| Formula | Symmetry | Method | Formation energy [eV atom⁻¹] |
|---|---|---|---|
| LaNiPtSn2 | P21/m | r²SCAN | -0.79 |
| Nb3GaC | Cmcm | r²SCAN | -0.58 |
| orthorhombic Fe₂Rh₅Sn | Pbam, orthorhombic | r²SCAN | -0.21 |
| orthorhombic Ir₃RhV₂ | Cmmm, orthorhombic | r²SCAN | -0.52 |
| monoclinic BiO₆PdSr₂ | P2₁/c, monoclinic | r²SCAN | -1.80 |
| tetragonal Br₂Cs₃I₃Tl₂ | I4/mmm, tetragonal | r2SCAN+rVV10 | -1.33 |
| monoclinic CsF₄Hg | C2/c, monoclinic | r²SCAN | -1.93 |
| orthorhombic PdSnTb | Pnma, orthorhombic | r²SCAN | -0.99 |
| monoclinic CaI₂N₂ | C2/m, monoclinic | r2SCAN+rVV10 | -1.11 |
| hexagonal Al₃CuSi₂Zr₃ | P6̄2m, hexagonal | r²SCAN | -0.67 |
| KRaCuF6 | P312 | r²SCAN | -2.78 |
| monoclinic In₃Te₄ | C2/m, monoclinic | r2SCAN+rVV10 | -0.36 |
| triclinic Bi₂Cl₇Na | P1̄, triclinic | r2SCAN+rVV10 | -1.39 |
| Rh2PdSn | I4/mmm | r²SCAN | -0.29 |
| monoclinic Au₃GaInSn | P2₁/m, monoclinic | r²SCAN | -0.18 |
| cubic CMn₃Sn | Pm3̄m, cubic | r²SCAN | -0.09 |
| Rb2RhF8 | C2/m | r²SCAN | -2.02 |
| tetragonal Ca₂Ni₇P₃Sc | I4̄m2, tetragonal | r²SCAN | -0.73 |
| Cs2LaLuS4 | P-3m1 | r2SCAN+rVV10 | -2.13 |
| Rb2NaSc3F12 | R-3m | r²SCAN | -3.84 |
| Na2UNpN4 | P2/m | r²SCAN | -1.20 |
| monoclinic CrGa₂InS₆ | C2/c, monoclinic | r²SCAN | -0.82 |
| Y2Pt3AlGe4 | P-4m2 | r²SCAN | -0.89 |
| monoclinic CeCuPbSe₄ | P2₁/m, monoclinic | r²SCAN | -1.04 |